{"compound": "reaction Si3H8* → SiH3SiH2SiH2* + H* on Ni-terminated δ-Ni2Si(100) (axes b < a < c) precovered with 5.7 Cl per nm²", "system": "1.05 nm² cell", "method": "harmonic transition-state theory on rev-vdW-DF2", "remark": "this method missed its lab check on clean surfaces' barriers", "log10 of the reaction probability per collision from the gas (300 °C, if the layer doesn't block it)": 0.0}
{"compound": "TaC", "space_group": "Fm-3m", "system": "copper atoms randomly occupying tantalum lattice sites, 12.0 per 100 lattice sites, or 24% of the Ta sites", "method": "PBEsol", "remark": "not fully relaxed", "root-mean-square displacement of the atoms from their lattice sites [Å]": 0.12, "largest principal strain against the perfect crystal at equal volume (in any cell, uncertain by up to 2 points) [%]": 0.7}
{"compound": "β-Si3N4(10-10) with 4.5 NH2 and 4.5 NH per nm²", "system": "Cl atom (bonded to Al; accepting an H bond from N; one of 3 alike) of intact adsorbed AlCl3, coverage 0.76 per nm²", "method": "PBEsol ΔSCF on r2SCAN+rVV10 geometries", "remark": "not checked against measurements", "core-level Cl 2p3/2 binding-energy shift (relative to Cl bonded to Al in gaseous AlCl3) [eV]": -3.94}
{"compound": "hydroxylated β-Ga2O3(010) with a terminal-OH coverage of 5.8 per nm² and a bridging-OH coverage of 5.8 per nm²", "system": "reaction OH* + EtOH → OEt* + H2O (surface group's replacement), 1.37 nm² cell", "method": "HSE06-D3(BJ)//r2SCAN+rVV10", "remark": "not checked against measurements", "adsorption energy before reaction (negative if bound) [eV]": -0.95, "reaction energy (from the separated reactants to the separated products) [eV]": -0.10, "reaction energy (from the separated reactants to the adsorbed products, before desorption) [eV]": -0.69, "desorption energy of the gaseous product [eV]": 0.59}
{"compound": "N diffusion along the Σ11 (332)[1-10] symmetric tilt grain boundary in bcc Mo", "method": "r2SCAN", "remark": "this method missed its lab check", "migration barrier of the interstitial N (along [1-10]) [eV]": 2.05, "migration barrier of the interstitial N (along [11-3]) [eV]": 1.45}
{"compound": "Zn2SnO4 (P4122) with Sb on 3.12% of the Zn sites (7.7×10²⁰ cm⁻³)", "system": "periodic array of neutral dopants, site beside 4 O, at the undoped r2SCAN lattice, site symmetry 2", "method": "r2SCAN", "remark": "not checked against measurements", "lattice strain along c if the cell were freed [%]": 0.482, "lattice strain perpendicular to c if the cell were freed [%]": 0.407, "linear lattice strain per dopant density [Å³]": 5.60, "theoretical change in the band gap from the dopants' lattice strain alone [eV]": -0.055}
{"compound": "bare CoSi2(111), ending in a Si-Co-Si trilayer", "system": "surface Si atom (bonded to 3 Co and 2 Si, and to I of the adsorbate; 0.1 Å below the adsorbate-free surface's top heavy atom; one of 2 alike) beside intact adsorbed SiI4, coverage 0.91 per nm²", "method": "RPBE ΔSCF on r2SCAN+rVV10 geometries", "remark": "its lab check passed, but had no case like this; at best metastable, as a reacted form is lower", "core-level Si 2p3/2 binding energy (from the Fermi level, calibrated to one measured line) [eV]": 99.15, "core-level Si 2p3/2 binding-energy shift (relative to the substrate's own line) [eV]": -0.35}
{"compound": "gaseous Ru(CO)4(PF3)", "system": "name: tetracarbonyl(trifluorophosphine)ruthenium", "method": "G0W0@ωB97X-D3(BJ)//ωB97X-D3(BJ)", "remark": "not checked against measurements", "binding energy of occupied level 19 (counted from the highest, with levels of like energy grouped) [eV]": 19.9, "binding energy of occupied level 20 (counted from the highest, with levels of like energy grouped) [eV]": 22.5, "binding energy of occupied level 21 (counted from the highest, with levels of like energy grouped) [eV]": 35.2, "binding energy of occupied level 22 (counted from the highest, with levels of like energy grouped) [eV]": 38.2, "binding energy of occupied level 23 (counted from the highest, with levels of like energy grouped) [eV]": 39.6}
{"compound": "Si-Cl cleavage reaction between the HF2⁻ anion and halogen-etched silicon in aqueous media (cluster model: Si(SiH3)3-Cl)", "system": "4 further explicit waters, etchant at 1 mol/L, associative path", "method": "r2SCAN-D4/SMD//B3LYP-D4", "remark": "this method missed its lab check; rough, as its top isn't a saddle", "Gibbs energy barrier at 25 °C (largest rise from the reactants or any minimum reached first) [kJ/mol]": 25.8, "log10 of the Eyring rate per bond in s⁻¹ (25 °C, 1 mol/L of etchant)": 8.3}
{"compound": "inward diffusion of F at the Si-terminated Mo3Si(110) surface", "system": "the most weakly bound atom of an adsorbed layer of 10.3 F atoms/nm² (7 per cell), with the others left on the surface, from its most stable site on the surface to that up to 2.15 Å deep", "method": "r2SCAN+rVV10 + harmonic transition-state theory on rescaled rev-vdW-DF2 geometries and vibrations", "remark": "not checked against measurements; metastable, as a structure with another adatom moved lies lower; the saddle leads to a state with another adatom moved", "log10 of the rate constant in s⁻¹ (200 °C)": -43.3, "log10 of the rate constant in s⁻¹ (300 °C)": -33.6, "log10 of the rate constant in s⁻¹ (400 °C)": -26.8}
{"compound": "H at an interstitial site in a-SnO2", "system": "156-atom sample no. 6, Fermi level at the conduction band minimum, against ½H2", "method": "r2SCAN", "remark": "a learned potential made the glass; the activation energy is too high, to judge by measurements on In-Ga-Zn oxides", "lowest formation energy plus long-range migration barrier (charge +1) [eV]": -0.72}
{"compound": "cubic Y2O3", "space_group": "Ia-3", "system": "substitutional Fe on the Y site (Fe_Y), on the Y site with 6 O neighbours at a mean 2.28 Å, net spin 4 μB at charge -1 and 3 μB at charge -2, in a metastable form at charge -1", "method": "HISS", "mass-weighted displacement ΔQ between the charge states (-1/-2) [amu^½ Å]": 4.09, "largest displacement of an atom between the charge states (-1/-2) [Å]": 0.46}
{"compound": "AlClI2* → AlClI* + I* on Al/Cu-terminated η2-CuAl(001) (axes b < c < a)", "method": "rev-vdW-DF2", "remark": "this method puts whole depositions too far uphill", "reaction energy (each species adsorbed separately) [eV]": -0.02}
{"compound": "V_O near the interface of orthorhombic Hf0.5Zr0.5O2 with its (100) face on amorphous Al2O3", "system": "5.8 Å into the orthorhombic Hf0.5Zr0.5O2 from interface 2, at a site bonded to 2 Hf + 1 Zr", "method": "HSE06", "remark": "one site in one model", "net spin moment (charge state 0) [μB]": 0.00, "shortest distance across the vacancy, Zr-Hf (charge state 0) [Å]": 3.45}
{"compound": "Si2N2O", "space_group": "Cmc21", "system": "Pd interstitial defect (Pd_i), in the lowest form on its migration path", "method": "HSE06", "remark": "a rival form or path lies close; the supercell may bias an open shell's anisotropy; not checked against measurements", "lowest principal value of the elastic dipole (positive if it expands the crystal) (charge +1, Fermi level at the valence band top) [eV]": -2.7, "middle principal value of the elastic dipole (positive if it expands the crystal) (charge +1, Fermi level at the valence band top) [eV]": 0.3, "highest principal value of the elastic dipole (positive if it expands the crystal) (charge +1, Fermi level at the valence band top) [eV]": 3.6}
{"compound": "bare Pt(111) surface", "system": "surface Pt atom (bonded to 11 Pt, and to Al of the adsorbate; 2.2 Å below the adsorbate-free surface's top heavy atom; one of 3 alike) beside the adsorbed product of the step AlMe2* → AlMe* + Me* (earlier: AlMe3 monomer dissociates at its bond to Me), coverage 0.94 per nm²", "method": "r2SCAN on r2SCAN+rVV10 geometries", "remark": "one Me had left the Al atom beforehand, which the equation doesn't show; the program warned about the relaxation's electronic state; the product may have lower forms", "Bader charge of Pt (ground state) [e]": -0.17, "Bader charge of Pt (with the core hole, counting its charge) [e]": -0.08, "range of the initial-state Pt 4f7/2 shifts over the like atoms (highest less lowest) [eV]": 0.09}
{"compound": "a-InZnO (In:Zn = 2:1)", "system": "O atom (bonded to 2 In and 2 Zn; 3.50 Å from the defect) at interstitial H (charge +1; as a hydroxyl; nearest metals Zn at 2.3 Å, In at 2.6 Å, In at 2.7 Å, In at 2.7 Å and In at 2.8 Å)", "method": "HSE06 on r2SCAN geometries", "remark": "such values missed their lab check; a learned potential made the glass; the structure isn't a minimum in HSE06", "quadrupole coupling C_Q of ¹⁷O [MHz]": -2.29}
{"compound": "NiCl2(10-14) carrying one additional NiCl2 formula unit", "system": "reaction Ni(OCH3)* + Cl* → NiCl(OCH3)(g) at the added Ni atom (originally bonded to 4 Cl), 1.44 nm² cell", "method": "HSE06-D3(BJ)//r2SCAN+rVV10", "remark": "not checked against measurements", "desorption energy of the etch product [eV]": 1.78}
{"compound": "reaction Ru(Me-amd)2(CO)2* → Ru(Me-amd)(CO)2* + Me-amd* on Ru/Si-terminated CsCl-type RuSi(110)", "system": "Me-amd: N,N'-dimethylacetamidinate", "method": "RPBE//rev-vdW-DF2", "remark": "the path may rise further; only an estimate, as no saddle converged; the reactant is unbound in this method, so this means little", "activation barrier from the adsorbed reactant [eV]": 0.69}
{"compound": "Si", "system": "Te–S complex (Te_Si–S_Si), charge 0, C3v symmetry", "method": "HSE06 at r2SCAN's lattice", "mean distance from S to 3 Si neighbours (for the defect's S, 64-site cell, one k-point) [Å]": 2.312}
{"compound": "CF3C(O)O* dissociation to CF2C(O)O* + F* at the (100) surface of rhodium", "method": "optB88-vdW//rev-vdW-DF2", "remark": "not checked against measurements", "reaction energy (each species adsorbed separately) [eV]": -0.25}
{"compound": "monoclinic HfO2", "space_group": "P21/c", "system": "Sc on Hf's site next to interstitial H, charge +1, spin 1/2, about C1 symmetry, nucleus: Hf with 7 O at 2.02 to 2.26 Å, 2.15 Å from the atom with the most spin", "method": "HSE06", "remark": "the isotropic part lacks core polarization", "principal ¹⁷⁷Hf hyperfine value (smallest in size) [MHz]": -18.2, "principal ¹⁷⁷Hf hyperfine value (middle in size) [MHz]": -19.3, "principal ¹⁷⁷Hf hyperfine value (largest in size) [MHz]": -21.0}
{"compound": "Cl at the symmetric Σ9 (114)[1-10] tilt GB in W (bcc)", "system": "interstitial, 4.69 solute atoms per nm²", "method": "PBEsol + SOC + Landauer transport", "remark": "the same calculation in r2SCAN missed its lab check on pure metals' clean boundaries; the solute changed the boundary's structure; the functionals differ widely on the added resistance; may not be converged", "specific resistance added to the clean boundary's [fΩ m²]": 0.11, "specific resistance [fΩ m²]": 1.70, "mean electron reflection probability [%]": 57.9, "Landauer conductance per area [×10¹⁵ S/m²]": 0.3397}
{"compound": "bare Cu(111)", "system": "band of the bend of CH bonded to two C and Ru (the 5th highest in wavenumber of 6 such; 2 modes per cell) at the reacting site after the step RuCp2 → Ru(C5H5)* + C5H5*, 0.9 nm² cell", "method": "r2SCAN+rVV10", "remark": "not checked against measurements; the product may have lower forms", "infrared intensity (per cell, field normal to the surface) [km/mol]": 0.2}
{"compound": "gaseous SbMe2(OSiMe3)", "system": "name: dimethyl(trimethylsiloxo)antimony", "method": "r2SCAN-D4//ωB97X-D3(BJ)", "remark": "not checked against measurements; the ion is at best metastable", "adiabatic electron affinity [eV]": 0.09, "anion vertical detachment energy [eV]": 1.25}
{"compound": "Ag", "space_group": "Fm-3m", "system": "As on Ag's site at the coherent twin boundary on (111)", "method": "RPBE on rescaled r2SCAN geometries (VASP)", "remark": "not checked against measurements", "segregation energy (on the site nearest the fault plane, negative if bound) [eV]": -0.013}
{"compound": "V_O + 2 H near the a-HfO2/a-SiO2 interface", "system": "1.2 Å into the amorphous HfO2 from interface 1", "method": "r2SCAN", "remark": "one site in one model; a nearby site is lower; a lower state of another sort isn't counted; a lower structure may be missing; not checked against measurements", "binding energy (positive if bound) relative to 2 separate atoms of interstitial H 3.8 Å into the amorphous HfO2 (Fermi level at mid-gap of amorphous HfO2) [eV]": -0.57}
{"compound": "InP", "system": "In-on-P antisite (In_P), net spin 2 μB at charge +2 and 3 μB at charge +1", "method": "DD-r2SCAN", "remark": "the spin is unsure", "mass-weighted displacement ΔQ between the charge states (+2/+1) [amu^½ Å]": 4.18, "largest displacement of an atom between the charge states (+2/+1) [Å]": 0.23}
{"compound": "Mg at the coincidence interface of Rh(111) with Ta-terminated WC-type TaN(0001)", "system": "most stable site, one solute atom per 1.00 nm², matched at 16:13 surface cells, rotated by 13.9°, TaN strained by 1.5% and 1.5%", "method": "r2SCAN", "remark": "an idealized interface, with no sites tried inside the TaN", "shortest Mg-Rh distance from the solute [Å]": 2.66, "Bader charge of the Mg solute [e]": 1.61, "Voronoi volume of the Mg solute [Å³]": 14.4}
{"compound": "(1-102)-oriented α-phase Al2O3 (initially adsorbate-free) with 2 F substituted per O removed, at 8.2 O removed per nm²", "system": "1.22 nm² cell", "method": "r2SCAN+rVV10", "remark": "a rebuilt layer, which a real surface needn't reach", "number of broken back bonds in the cell": 3}
{"compound": "ZnTe", "system": "substitutional H on the Te site (H_Te), charge +1, H relaxed off the site, like an interstitial beside a vacancy", "method": "r2SCAN", "displacement of H from the lattice site [Å]": 1.08}
{"compound": "rhombohedral BaTiO3", "system": "substitutional Ru on the Ti site (Ru_Ti)", "method": "HSE06", "zero phonon line (electron capture at charge +1) [eV]": 2.12, "relaxation energy (electron capture at charge +1) [eV]": 0.90, "mean phonon energy (electron capture at charge +1) [meV]": 72, "lower bound on the Huang Rhys factor (electron capture at charge +1)": 12.4, "classical barrier to nonradiative capture (electron capture at charge +1) [eV]": 0.41, "emission peak if radiative (electron capture at charge +1) [eV]": 1.22}